* Ca₂ScWO₆ [#12]: r2SCAN+U average on-site plus induced spin moment μ_s per W 1 μB
* CaLaPd5Sb2 [P4/mmm]: DFT (r2SCAN) average Bader volume per Ca atom 12.3 Å3, average Bader volume per La atom 23.5 Å3, average Bader volume per Pd atom 20.8 Å3, average Bader volume per Sb atom 23.0 Å3
* Sc₈C₂O [#12]: DFT (r2SCAN) (ρλ)_max (worst transport axis) 225 ×10⁻¹⁶ Ω m²
* Ca₂Rh₃Cu [#166]: DFT (r2SCAN) net magnetization 0.0 μ_B/atom